Calculated properties

Compound  Symmetry  System  Functional  Result
As$_2$K$_2$Pt  Cmcm  (100) surface plane, 6.3 Å thick film  PET-OMAD-S (machine-learned potential)  specific surface energy 0.22 J m⁻²
Ba2AuO4  I4/mmm  (001) surface, 6.4 Å film  HSE12s  theoretical energy gap 0.00 eV
CdCu$_2$S$_4$Si  I-42m  (100) surface plane, 13.5 Å thick film  WC  CBM depth below vacuum 5.06 eV
Ni$_5$SiTi  P4/mmm  neutral Ni-on-Ti antisite (Ni$_\text{Ti}$), 28-atom cell, chemical potentials of the pure elements  r2SCAN meta-GGA  defect formation energy 2.28 eV